| Formula | Space group | Method | Remark | Heat of formation [eV atom⁻¹] |
|---|---|---|---|---|
| rhombohedral Sn6B3O9BrCl2 | R3 | PBEsol | - | -1.69 |
| tetragonal IrMgGe | P4/nmm | r2SCAN+rVV10 | doubtful: it includes the strain energy of another functional's geometry | -0.48 |
| tetragonal Sn2CsBr5 | I4/mcm | HSE06 | - | -1.17 |
| Sr3Cu2Ge3 | Cmcm | r2SCAN+rVV10 | doubtful: it includes the strain energy of another functional's geometry | -0.51 |